a-InGaO (In:Ga = 1:5), O atom (bonded to 3 Ga; 2.42 Å from the defect) at interstitial H (charge -1; as H on metal; nearest metals Ga at 1.7 Å, Ga at 1.8 Å, Ga at 2.3 Å, Ga at 2.8 Å and In at 3.3 Å) / LAK on r²SCAN geometries (remark: such values missed their lab check; a learned potential made the glass; usually not the lowest form at this charge) / nuclear quadrupole coupling constant C_Q of ¹⁷O: 4.93 MHz
amorphous InGaZnO4 of low density (5.24 g/cm³), Zn atom (bonded to 4 O; 3.59 Å from the defect) at interstitial H (charge -1; as H on metal; nearest metals Zn at 1.6 Å, Zn at 1.7 Å, Ga at 2.7 Å, Zn at 3.1 Å and In at 3.1 Å) / DFT (r2SCAN) (remark: not checked against measurements; a learned potential made the glass; usually not the lowest form at this charge; without the cell's charged background, about 0.2 eV higher per unit of positive charge; with the core hole its sign may differ) / initial-state ΔBE(Zn 1s) vs. the Zn mean in the defect-free film: -0.22 eV / initial-state contribution to the Zn 1s binding energy shift, referenced to the same atom with no defect present: -0.05 eV
N adatom on Ni(111) / RPBE (remark: not checked against measurements) / adatom adsorption energy E_ads (gas-phase atom as zero, negative if bound): -4.978 eV
substitutional Li on the Al site at the 180° domain wall lying in the (10-10) plane of wurtzite AlN, the zigzag inversion boundary IDB*, charge -2, one defect per 93 Å² of wall, wall moving held flat / r²SCAN on r²SCAN+rVV10 geometries (remark: not checked against measurements; the path didn't fully converge; uncorrected for its images' field, which can attract the wall) / energy barrier for the domain wall to step through the defect in the easier direction: 2.358 eV / barrier to the wall stepping through the defect in the less favorable direction: 2.814 eV / ΔE_barrier for the DW to pass the defect, overall, easier direction: 3.385 eV / ΔE_barrier for the DW to pass the defect, overall, harder direction: 3.453 eV